Calculated properties

According to r2SCAN, trigonal HgSe₂Zn in #156 (remark: without LO-TO splitting) has a highest optical phonon frequency at Γ of 222 1/cm. At the r2SCAN level, hexagonal AgPSr in #187 (on the lattice of SrPdP) shows a ⟨dNN⟩ of 2.681 angstrom and a mean bond length between the Ag site and its 3 nearest neighbours of 2.387 angstrom.